Computed values

r2SCAN gives L10 IrTi a mean Ir 4f7/2 core-level shift due to screening of 0.14 eV.